{"compound": "CuSc6SeTe", "space_group": "P-62m, #189", "method": "DFT-HSE06", "remark": "doubtful: it includes the strain energy of another functional's geometry", "ΔH_f [eV per atom]": -0.74}
{"compound": "Cd2GeSe4", "space_group": "Aem2, #39", "method": "LAK", "remark": "doubtful: it includes the strain energy of another functional's geometry", "ΔH_f [eV per atom]": -0.51}
{"compound": "Fe4HfTa", "space_group": "P-3m1, #164", "method": "DFT-r2SCAN", "ΔH_f [eV per atom]": -0.16}
{"compound": "CaCuAs", "space_group": "I41md", "method": "SCAN", "remark": "doubtful: it includes the strain energy of another functional's geometry", "ΔH_f [eV per atom]": -0.85}